DFT results

Calculations on scission of surface-bound Al(CH₃)₂Cl₂ into surface-bound Al(CH₃)Cl₂ and CH₃ on the Al/Co termination of CoAl(110) with harmonic transition-state theory on RPBE//rev-vdW-DF2 (remark: the barrier may be too low, as DFT didn't follow the whole path; no saddle, as the path falls straight to the products) yield a log10 of the backward rate constant in s⁻¹ (300 °C, per site at unit coverages) of 7.3.
Calculations on the reaction Ru(dmbd)(CO)3* + O* → Ru(CO)3* + CH3C(CH2)C(CH2)(CH3)O* on Ru(0001) (dmbd: 2,3-dimethylbutadiene) with harmonic transition-state theory on RPBE//rev-vdW-DF2 (remark: only an estimate, as no saddle converged) yield a log10 of the backward rate constant in s⁻¹ (300 °C, per site at unit coverages) of -2.3.
With harmonic transition-state theory on r2SCAN+rVV10//rev-vdW-DF2, we obtain for the reaction CCN* → CN* + C* on Si-terminated tetragonal MoSi2(112) (remark: the same calculation in rev-vdW-DF2 missed its lab check on barriers; the surface itself rearranges) a log10 of the backward rate constant in s⁻¹ (300 °C, per site at unit coverages) of 4.4.
Calculations on CNH* dissociation into NH* and C* on the Si-terminated NbSi₂(10-12) surface with harmonic transition-state theory on rev-vdW-DF2 (remark: this method missed its lab check on barriers; the surface itself rearranges) yield a log10 of the backward rate constant in s⁻¹ (300 °C, per site at unit coverages) of -2.0.
With harmonic transition-state theory on rev-vdW-DF2, we obtain for the reaction Si2H6* + F* → SiH3SiH2* + HF* on Mo(110) precovered with 7.1 F per nm² (1.12 nm² cell) (remark: this method missed its lab check on clean surfaces' barriers; the layer rearranges into a higher form than its reference, and a lower one may exist; an adsorbed state may be short-lived; an adsorbate has partly split) a log10 of the backward rate constant in s⁻¹ (300 °C, per site at unit coverages) of 0.3.
Calculations on the splitting of surface-bound NH into hydrogen and nitrogen adatoms on the (111) face of rhodium precovered with 13.9 fluorine atoms per square nanometer (1.01 nm² cell) with harmonic transition-state theory on r2SCAN+rVV10//rev-vdW-DF2 (remark: the same calculation in rev-vdW-DF2 missed its lab check on clean surfaces' barriers; an adsorbed atom has sunk below the surface; the slab's lower magnetic state isn't used) yield a log10 of the backward rate constant in s⁻¹ (300 °C, per site at unit coverages) of 6.1.
With harmonic transition-state theory on r2SCAN+rVV10//rev-vdW-DF2, we obtain for the reaction Cu(acac)2* → Cu(acac)* + acac* on Al-terminated θ-CuAl2(001) precovered with 10.9 O per nm² (1.83 nm² cell, acac: acetylacetonate) (remark: the same calculation in rev-vdW-DF2 missed its lab check on clean surfaces' barriers; the surface itself rearranges; a bond is so stretched that an adsorbate may be little more than its pieces; the layer rearranges into a higher form than its reference, and a lower one may exist; an adsorbed state may be short-lived; the layer has a lower arrangement that the search missed; counts from the reactant's rearranged layer; the top may be too high, as its layer is in a higher form than the reactant's; only an estimate, as no saddle converged; further bonds break past the saddle) a log10 of the backward rate constant in s⁻¹ (300 °C, per site at unit coverages) of -2.9.
Calculations on F loss from TiF₂* to give TiF* and F* on Si-terminated C49-TiSi₂(021) (a axis shortest, b axis longest) with harmonic transition-state theory on r2SCAN+rVV10//rev-vdW-DF2 (remark: the same calculation in rev-vdW-DF2 missed its lab check on barriers) yield a log10 of the backward rate constant in s⁻¹ (300 °C, per site at unit coverages) of 7.5.